Computed values

LDA predicts that Cs₂SnSe₃ in C2/m (remark: doubtful) has an electron effective mass of 0.32 m_e.